Simulation summary

Formula & Space group & Case & Method & Remark & Result & experiment \\
\hline
CuAlF$_2$Cl$_2$ & P4mm & - & LDA & - & average electron effective mass 0.29 m_0 & - \\
Ag$_2$NiAl & P3m1 & at 2.5 GPa & PBEsol & doubtful & ⟨v$_F$⟩ 5.517 10⁵ m/s & - \\
Mg$_3$Zn$_2$CdS$_3$Se$_3$ & P31m & +1.2% uniaxial strain along [0001] & PBEsol & - & static dielectric constant 8.5 & - \\
HgCdSeTe & R3m & on the lattice of HgZnSeTe & PBE0 & - & calculated electronic band gap 1.06 eV & - \\
Sb2Cl3Br3 & Pm & - & r²SCAN & - & hole effective mass m$_h$* harmonically averaged over directions 2.027 m_0 & - \\
S & C2/m & - & PBE & - & ⟨v$_F$⟩ 4.571 10⁵ m/s & - \\
beta-InSe & P63/mmc & - & SevenNet-l3i5 (machine-learned potential) & doubtful: it includes the strain energy of another functional's geometry & ΔH$_f$ -0.51 eV/atom & InSe (phase not stated): formation enthalpy = -118 kJ/mol (powder, 298.15 K, uncertainty 13 kJ/mol, auxiliary data not documented, oxygen combustion calorimetry) \\
LiIn$_7$ & P-6m2 & on the lattice of LiMg7 & r²SCAN & - & density of states within about 0.2 eV of the Fermi energy 0.386 states/eV per atom & - \\
CuIn & P-6m2 & - & PBE & doubtful & ⟨v$_F$⟩ 10.14 10⁵ m/s & - \\
InGaSe2Te & R3m & at 3 GPa & LDA & - & volume 22.7 Å^3/atom & - \\
YAu2 & I4/mmm & - & PBE & - & density of states within about 0.2 eV of the Fermi energy 0.379 states/eV per atom; ⟨v$_F$⟩ 6.315 10⁵ m/s; free-carrier plasma energy averaged over all directions 4.755 eV; bare in-plane plasma frequency ω$_p$,ab 4.640 eV; c-axis unscreened plasma energy 4.977 eV; direction-averaged ρλ 16.03 10⁻¹⁶ Ω m² & - \\
NaYIr$_5$Cu$_5$ & Cmm2 & - & PET-MAD-S 1.6 (machine-learned potential) & - & volume 15.6 Å^3/atom & - \\
hexagonal La$_2$O$_3$ & P-3m1 & +2.25% shear strain between [1-100] and [11-20] & GW (G0W0 from PBE) & - & calculated direct band gap 5.506 eV & La2O3 (C-form, Ia-3): optical gap = 5.6 eV (film, onset of strong absorption, UV absorption edge) \\
K$_2$PdH$_4$ & I4/mmm & - & PBEsol & - & ΔH$_f$ -0.31 eV/atom & - \\
K$_2$TeCl$_3$Br$_3$ & R3m & - & HSE03 & - & calculated electronic band gap 2.67 eV & - \\
rutile VO2 & P42/mnm & spins alternating (101) planes & r²SCAN & - & magnetic moment per atom 0.00 μB per atom & - \\
rhombohedral BaTiO3 & R3m & +3% biaxial strain in the (0001) plane, other dimensions held & GW (G0W0 from PBE) & - & calculated electronic band gap 4.57 eV & unstrained BaTiO3 (tetragonal, P4mm): band gap = 3.3 eV \\
InAlSb2 & P-4m2 & +3% shear strain between [001] and [110] & PET-MAD-S 1.6 (machine-learned potential) & - & lowest q = 0 optical phonon frequency ν$_{opt}$ (minus sign if imaginary) 49.00 1/cm & - \\
AuNi$_2$SbO$_4$ & P2/m & - & RPBE & - & ΔH$_f$ -0.40 eV/atom & - \\
Fe$_7$Co$_5$Ni$_2$ & P2/m & +2% uniaxial strain along [001] & PBEsol & - & longest Ni–neighbour distance in the first coordination sphere 2.794 angstrom; mean transverse normal strain -0.857 % & - \\
K$_3$Co$_2$Cl$_7$ & I4/mmm & - & PET-OMat-S (machine-learned potential) & - & ΔH$_f$ -1.40 eV/atom & - \\
MgSnN$_2$ & R-3m & - & PBE & - & ρ$_{calc}$ 4.478 g/cm^3; mean NN distance 2.013 angstrom; a-axis lattice constant 3.527 angstrom; lattice constant c 17.66 angstrom; mean distance d$_{avg}$ of the 2 nearest atoms from the Sn site 1.926 angstrom & - \\
ordered W$_{0.75}$Mo$_{0.25}$O$_3$ & P4 & +1% biaxial strain in the (001) plane & PBEsol & - & volume 13.8 Å^3/atom & - \\
Tl6SiGeF14 & Cmmm & at 3 GPa & PBEsol & - & hole effective mass m$_h$* harmonically averaged over directions 1.058 m_0 & - \\
AgCu$_2$AuSn$_2$ & I4mm & at 3 GPa & PBE & - & calculated electronic band gap 0.00 eV & - \\
Au$_3$AgSn$_4$ & R3 & +1% biaxial strain in the (0001) plane & r²SCAN & - & density of states within about 0.2 eV of the Fermi energy 0.442 states/eV per atom & - \\
Co3PdB2 & Fmm2 & spins ferromagnetic & r²SCAN & - & magnetic moment per atom 0.71 μB per atom & - \\
Ta$_3$CN$_2$ & Amm2 & +0.75% uniaxial strain along [010] & PBEsol & - & density of states within about 0.4 eV of the Fermi energy 0.229 states/eV per atom; strain energy 0.724 meV/atom; longitudinal stress in uniaxial tension (+) or compression (−) 3.049 GPa & - \\
HfN & P6$_3$/mmc & at 10 GPa & PBEsol & without LO-TO splitting & highest phonon wavenumber at q = 0 (without LO–TO splitting) 703 1/cm & - \\
CoSnS3 & R3c & spins ferromagnetic & HSE06 & - & magnetic moment per atom 0.20 μB per atom & - \\
Al$_3$NAs$_2$ & P3m1 & - & PBEsol & - & volume 18.3 Å^3/atom & - \\
BP & P6$_3$mc & on the lattice of BAs & GW (G0W0 from LDA) & - & calculated electronic band gap 2.23 eV & unstrained BP (adamantine, F-43m): band gap = 2.0 eV (300 K) \\